Simulation summary

monoclinic P1 S1 Te1 in No. 12 was studied in PET-OMAD-S (machine-learned potential) (remark: without LO-TO splitting), where its highest zone-center phonon frequency equals 479 cm⁻¹.
Within r²SCAN, trigonal Al1 Mo1 N4 W2 in No. 156 is found to have a formation energy of -0.48 eV per atom.
Within r²SCAN, FeGe2 in I4/mcm (-2.4% uniaxial strain along [001], other dimensions held) is found to have a lowest optical phonon at the zone centre (negative if imaginary) of 141.3 cm⁻¹.
Within PBEsol, monoclinic Ge1 Li2 Mg1 S2 Se2 in No. 5 is found to have a formation energy of -0.97 eV per atom.
Within r²SCAN, Sr2Ir2InSi in P4mm is found to have a resistivity at 300 K of 40.6 μΩ cm.
orthorhombic B2 Fe1 Ti1 in No. 38 was studied in HSE06, where its net magnetic moment equals 0.56 μB per atom.
Within PBEsol, monoclinic C3 V4 in No. 12 (remark: without LO-TO splitting) is found to have a highest zone-center phonon frequency of 734 cm⁻¹.
MoNiGa in I4mm (on the lattice of TaNiGa) was studied in r²SCAN, where its resistivity times mean free path, ρλ (in the basal plane) equals 8.974 10⁻¹⁶ Ω m² and its resistivity times mean free path, ρλ (along c) equals 15.00 10⁻¹⁶ Ω m².
orthorhombic KNbO3 (ε_biax = -1.2% in the (001) plane) was studied in HSE06+BSE, where its binding energy of the lowest direct exciton equals 0.391 eV, its energy of the lowest bright exciton equals 4.000 eV and its refractive index at 589 nm with excitons equals 2.340. Experimentally, unstrained KNbO3 (Amm2) has a refractive index of 2.23.
tetragonal Al4 Cu5 Hf1 in No. 123 was studied in vdW-DF2, where its volume equals 14.9 Å³ per atom.
Within PET-OMat-S+D3(BJ) (machine-learned potential), rhombohedral Bi3 Sc1 Se6 in No. 160 is found to have a formation energy of -0.70 eV per atom.
Within r²SCAN, orthorhombic Cu2 S4 Si1 Zn1 in No. 31 (uniaxially strained by +2.25% along [001], zero transverse strain) is found to have a lowest optical phonon at the zone centre (negative if imaginary) of 67.68 cm⁻¹, a mean electronic relative permittivity of 6.693 and a long-wavelength refractive index (mean over directions) of 2.587.
Ga3AlP2Sb2 in Pmm2 was studied in r²SCAN+rVV10, where its hole mass (harmonic mean over directions) equals 0.166 m_e.
zinc-blende AlAs in F-43m (+1.2% shear strain between [001] and [110]) was studied in r²SCAN, where its mean distance to the nearest neighbour equals 2.452 Å, its shortest distance from Al to its first shell of neighbours equals 2.452 Å and its longest distance from Al to its first shell of neighbours equals 2.464 Å.
Within r²SCAN+D4, monoclinic Cd3 N2 in No. 12 is found to have a formation energy of 0.44 eV per atom. In the lab, Cd3 N2 (Ia-3) shows a formation enthalpy of 39.8 kcal/mol (298 K).
tetragonal Au1 Mg6 Zn1 in No. 139 was studied in PBEsol, where its volume equals 19.9 Å³ per atom.